Computed values

## NiNbGe [I4/mmm], point defect Sb_Ge, substituted fraction x = 1/10
HSE06 results
substitution energy: 1.0 eV

## PbB₂Se₄ [I422], point defect Bi_Se, substituted fraction x = 1/16
r2SCAN+rVV10 results
substitution energy: 2.7 eV